DFT results

We ran r2SCAN on CaSc4B4ON2 [P3m1] and found that its phonon-limited resistivity along the most conductive direction at 300 K is 15.92 uOhm cm.
We ran r2SCAN on Bi2HfNb [P4/nmm, tetragonal] and found that its phonon-limited resistivity along the most conductive direction at 300 K is 11.05 uOhm cm.